c-SrTiO3:Nb (Pm-3m) with Nb_Ti on 6.25% of Ti sites, 1.0×10²¹ cm⁻³, neutral dopants in a periodic supercell, undoped r2SCAN lattice parameters, without SOC by DFT (r2SCAN) (remark: not checked against measurements; forms that distort the whole host were lower) -> mean position above E_v of the Nb d level in the conduction band 4.82 eV, E_min − E_VBM for the Nb d level in the conduction band 4.80 eV, upper edge of the Nb d level in the conduction band relative to the VBM 4.84 eV, occupancy of the Nb d level in the conduction band 0.0 %, projection of the conduction-band Nb d level onto the Nb atom 32 %